| Formula | Theory | Remark | Rate per path of hopping in the easiest direction (250 °C) [s⁻¹] | Rate per path of hopping in the easiest direction (400 °C) [s⁻¹] |
|---|---|---|---|---|
| W/Al(111) (single adatom, 1.5% biaxial compression) | transition-state theory on PBEsol | not checked against measurements; the adatom is metastable, as it's lower once it enters or rearranges the surface; the prefactor is assumed, and may be tenfold off; only a scale, as the barrier is under 3 kT | 6e+11 | 1.5e+12 |